EAM (force field) predicts that PtNiMo2Ti8 (No. 139) (-1.5% biaxial strain in the (100) plane) has an E(ε) − E(0) of 5.820 meV atom⁻¹ and an average in-plane stress (tensile positive) of -3.905 GPa.
r2SCAN predicts that Ga4BAs5 (No. 119) (+2% uniaxial strain along [100]) has an E(ε) − E(0) of 3.424 meV atom⁻¹ and a uniaxial stress (tension positive) of 2.597 GPa.